CdI2-type MgI2 [P-3m1], +0.8% biaxial strain in the (0001) plane
functional: r2SCAN+D3(BJ)
strain-induced change in total energy: 0.818 meV per atom
mean biaxial stress (tension positive): 0.471 GPa

W3MoSe4Te4 [Pmm2], -3% uniaxial strain along [001], other dimensions held
functional: PET-OMat-S+D3(BJ) (machine-learned potential)
strain-induced change in total energy: 9.279 meV per atom
longitudinal stress in uniaxial tension (+) or compression (−): -4.634 GPa

BAlSb2 [R3m], +1% biaxial strain in the (0001) plane
functional: vdW-DF-C09
strain-induced change in total energy: 2.038 meV per atom
mean biaxial stress (tension positive): 1.320 GPa

BaSr2Ti3O9 [P-3m1], biaxial ε∥ = +2%, (0001) plane
functional: MACE-MPA-0 (machine-learned potential)
strain-induced change in total energy: 11.02 meV per atom
mean biaxial stress (tension positive): 6.832 GPa

Ba2BiTaO6 [R-3], +3% biaxial strain in the (10-10) plane, other dimensions held
functional: DFT-PBEsol
strain-induced change in total energy: 22.03 meV per atom
mean biaxial stress (tension positive): 7.566 GPa

ScGe2SbTe5 [P3m1], biaxial ε∥ = +1%, (0001) plane
functional: DFT (LDA)
strain-induced change in total energy: 1.569 meV per atom
mean biaxial stress (tension positive): 0.881 GPa

Ga2AlAsSb2 [Imm2], biaxial ε∥ = -2%, (001) plane
functional: DFT-PBE
strain-induced change in total energy: 6.530 meV per atom
mean biaxial stress (tension positive): -1.857 GPa

LaCeNiO4 [I4mm], biaxial ε∥ = -1.5%, (001) plane
functional: PET-OMat-S (machine-learned potential)
remark: doubtful: it relaxed to a cell whose proportions differ from the given one's by over 8%
strain-induced change in total energy: 4.422 meV per atom
mean biaxial stress (tension positive): -3.606 GPa

MoTeSe [R3m], +1% biaxial strain in the (0001) plane
functional: optB88-vdW
strain-induced change in total energy: 2.470 meV per atom
mean biaxial stress (tension positive): 1.617 GPa

Ga8PAs6Sb [Pmm2], biaxial ε∥ = -1%, (001) plane
functional: PET-OMAD-S (machine-learned potential)
strain-induced change in total energy: 1.411 meV per atom
mean biaxial stress (tension positive): -1.002 GPa

PbGeSSe [Pmn21], shear strain of +3% between the [001] and [100] directions
functional: PET-OMAD-S (machine-learned potential)
strain-induced change in total energy: 3.493 meV per atom
shearing stress (τ): 1.552 GPa

quartz (SiO2) [P3121], ε_[0001] = -1%, uniaxial
functional: DFT-PBE
strain-induced change in total energy: 0.421 meV per atom
longitudinal stress in uniaxial tension (+) or compression (−): -1.073 GPa

Pb6S5Se [C2/m], +3% biaxial strain in the (001) plane, other dimensions held
functional: DFT-PBEsol
strain-induced change in total energy: 18.58 meV per atom
mean biaxial stress (tension positive): 3.567 GPa

Pb4GeSeTe4 [R3m], (0001) biaxial strain, ε∥ = +1.6%, ε⊥ = 0
functional: MACE-MPA-0 (machine-learned potential)
strain-induced change in total energy: 3.852 meV per atom
mean biaxial stress (tension positive): 1.136 GPa

Ga2AlAs3 [Cm], ε_[100] = -1%, uniaxial
functional: GFN1-xTB (tight binding)
strain-induced change in total energy: 0.574 meV per atom
longitudinal stress in uniaxial tension (+) or compression (−): -0.787 GPa

ordered In0.5Ga0.5As [P3m1], biaxial ε∥ = -1.5%, (0001) plane
functional: DFT (LDA)
strain-induced change in total energy: 5.394 meV per atom
mean biaxial stress (tension positive): -2.255 GPa